First-principles data

Calculations on wurtzite GaN with Sc on 41.7% of the cation sites, with the dopants filling whole columns along c (stress-free, Ga28Sc20N48 cell, uniform polarization reversal through the layered hexagonal structure) with r²SCAN+rVV10 (remark: this method missed its lab check; real films switch at far lower fields) yield a homogeneous-switching coercive field from the path's steepest slope, forward of 16.9 MV/cm and a backward-switching intrinsic Ec, from the steepest gradient of the energy–polarization path of 16.9 MV/cm. With DD-RSH-CAM, we obtain for a ruthenium interstitial defect (Ru_i) in hexagonal lanthanum oxide a minimum Ru–O interatomic distance in charge state +5 of 1.94 Å, a minimum Ru–O interatomic distance in charge state +4 of 1.94 Å, a minimum Ru–O interatomic distance in charge state +3 of 2.11 Å, a minimum Ru–O interatomic distance in charge state +2 of 2.18 Å, a minimum Ru–O interatomic distance in charge state +1 of 2.20 Å and a minimum Ru–O interatomic distance in charge state 0 of 2.10 Å.